LDA on r2SCAN+rVV10 geometries predicts that a self-standing CeO2(111) film of 5 cationic layers derived from the bulk Fm-3m fluorite structure (-2% equibiaxial strain, adsorbate-free) (remark: not checked against measurements) has a specific surface energy (mean of both faces, relative to the equally strained crystal) of 0.92 J/m^2, an energy relative to the bulk cubic (fluorite, Fm-3m) phase without strain of 279.1 meV per cation, an energy of the equally strained crystal that it was cut from relative to the bulk cubic (fluorite, Fm-3m) phase without strain of -2.0 meV per cation and a magnitude of the vacuum potential step across the slab of 0.00 eV.

DFT-r2SCAN gives C on F's site in CaF2 in Fm-3m (remark: this charge state isn't settled) a Bader charge on C for defect charge state q = +5 of 2.64 e, a Bader charge on C for defect charge state q = +3 of 1.18 e, a Bader charge on C for defect charge state q = +2 of 0.53 e, a Bader charge on C for defect charge state q = +1 of -0.10 e, a Bader charge on C for defect charge state q = 0 of -0.72 e and a Bader charge on C for defect charge state q = -1 of -1.30 e.